Simulation summary

Task: estimate the DFT-r2SCAN result for PrGa2 in P6/mmm.
Answer: praseodymium 5d density of states at the Fermi energy per eV per praseodymium atom 0.82, gallium 4s density of states at the Fermi energy per eV per gallium atom 0.008 and gallium 4p density of states at the Fermi energy per eV per gallium atom 0.19

Task: estimate the DFT-r2SCAN result for K2CeTeO6 in Fm-3m.
Answer: modulus of elasticity in shear 77.0 GPa, E 195 GPa, Poisson ratio (ν) 0.27, calculated density 5.08 g/cm^3, inverse volume compressibility 139 GPa and A_U 0.47

Task: estimate the r²SCAN+rVV10 result for Hg4Te2SeS in I-42m.
Answer: Im ε_inter at ħω = 3 eV 7.6 and Im ε_inter at ħω = 5 eV 9.6

Task: estimate the r²SCAN+rVV10 result for C11H9F2NO2 in P-1.
Answer: electron DOS mass m_de 10 mₑ, effective density of states for electrons at T = 300 K 8e+20 per cm³, energy separation between the two lowest conduction bands 0.02 eV, effective mass (holes) 4.5 mₑ, density of states effective mass of holes 5.4 mₑ and valence-band effective DOS at 300 K 3.2e+20 per cm³

Task: estimate the DFT-r2SCAN result for AgAu2Zn4 in P2_1/m.
Answer: real part of the dielectric function at 633 nm -22 and imaginary permittivity ε″ at 633 nm 30

Task: estimate the DFT-r2SCAN result for CrPd9Au2 in P4/mmm.
Answer: first-neighbor distance r(Cr–Pd) 2.72 angstrom, Pd–Pd nearest-neighbor distance 2.72 angstrom and first-neighbor distance r(Pd–Au) 2.79 angstrom

Q: What does DFT-r2SCAN give for DyPtAs in P6_3/mmc?
A: The real part of the dielectric function at 633 nm is 4.3 and the imaginary permittivity ε″ at 633 nm is 14.

Task: estimate the DFT-r2SCAN result for Cu3AsSe2S2 in C2.
Answer: C11 112 GPa, C12 60.9 GPa, C13 47.3 GPa, C22 99.2 GPa, C23 61.2 GPa and C33 116 GPa

Task: estimate the r²SCAN+rVV10 shifted to the HSE06 gap result for C14H15FN2O2S in P-1.
Answer: n(589 nm) at 48° from c 1.72, RI at 589 nm (vibration direction 49° from b) 1.85 and refractive index at 589 nm in a direction 22° from the a axis 1.92

Task: estimate the r²SCAN+rVV10 result for C13H18F3NO4 in P2_1.
Answer: heat of formation -0.43 eV/atom

Task: estimate the DFT-HSE06 result for Cu3Ni4NbO12 in Cm.
Answer: computed bandgap 0.00 eV

Q: What does r²SCAN+U give for ZnCoMnF6 in P-31c?
A: The mean Co spin moment together with the spin it induces in its surroundings is 3 Bohr magnetons and the mean Mn spin moment together with the spin it induces in its surroundings is 5 Bohr magnetons.

Task: estimate the DFT-r2SCAN result for YZrRu6B4 in Pmmm.
Answer: yttrium 4d density of states at the Fermi energy per eV per yttrium atom 0.34, zirconium 4d density of states at the Fermi energy per eV per zirconium atom 0.74, ruthenium 4d density of states at the Fermi energy per eV per ruthenium atom 1.13 and boron 2p density of states at the Fermi energy per eV per boron atom 0.14

Q: What does r²SCAN+rVV10 shifted to the HSE06 gap give for BaHgNpBr6 in P312?
A: The RI (long-wavelength limit) is 2.03, the electronic dielectric constant is 4.12, the index of refraction at 589 nm is 1.85, the birefringence Δn at long wavelengths is 0.023, the Δn at 589 nm is 0.031 and the photon energy hν at the 1 per micron onset of direct absorption is 1.29 eV.

Task: estimate the r²SCAN+rVV10 result for TiSnTe6 in C2/m.
Answer: average QTAIM atomic volume of Ti 11.0 Å^3, average QTAIM atomic volume of Sn 23.4 Å^3 and average QTAIM atomic volume of Te 35.7 Å^3

Task: estimate the r²SCAN + spin-orbit coupling result for CaSnO3 in R-3c.
Answer: bandgap (r2SCAN, SOC included) 3.15 eV
In experiments on CaSnO3 (orthorhombic perovskite, Pnma), the band gap is 4.4 eV.